First-principles data

We ran PBEsol on InLiPt2 (space group P4/mmm) and found that its Debye temperature Θ_D from the average sound velocity is 287.7 K.